Calculated properties

| Crystal | Case | Method | Remark | Reverse barrier (from the adsorbed products) [eV] |
|---|---|---|---|---|
| α-cristobalite SiO2(101) surface with a single-silanol density of 4.9 nm⁻² | reaction O-H* + V(NEtMe)4 → O-V(NEtMe)3* + HNEtMe (first ligand exchange), surface cell area 1.63 nm² | RPBE//r²SCAN+rVV10 | r2SCAN+rVV10 missed its lab check on barriers; a barrierless path may exist; a higher saddle may lie on the way; other bonds change too; the saddle covers only a later part of the step; the saddle covers only part of the step | 0.27 |